First-principles data

We ran DFT-r2SCAN on InGaZnO4 (R3m) doped with tungsten to 7.7×10²⁰ atoms/cm³ (6.25% of the gallium sites) (separate-layer Ga and Zn ordering, periodic doping with neutral dopants, undoped r2SCAN lattice constants kept, 3m site) (remark: not checked against measurements; another form is close in energy, and other methods may prefer it) and found that its mean nearest-neighbor distance of W is 1.984 Å, its shortest nearest-neighbor distance of W is 1.927 Å, its longest nearest-neighbor distance of W is 2.084 Å, its displacement of W from the lattice site is 0.00 Å, its magnetic moment per dopant is 2.02 μB and its mean nearest-neighbor distance of the replaced atom in the undoped host is 1.932 Å.
We ran DFT-r2SCAN on InGaZnO4 (R3m) with W on 4% of the In sites (4.9×10²⁰ cm⁻³) (crystal with Ga and Zn in separate layers, periodic array of neutral dopants, at the undoped r2SCAN lattice, site symmetry 3m) (remark: not checked against measurements) and found that its mean nearest-neighbor distance of W is 2.078 Å, its shortest nearest-neighbor distance of W is 2.072 Å, its longest nearest-neighbor distance of W is 2.084 Å, its displacement of W from the lattice site is 0.02 Å, its magnetic moment per dopant is 2.21 μB and its mean nearest-neighbor distance of the replaced atom in the undoped host is 2.188 Å.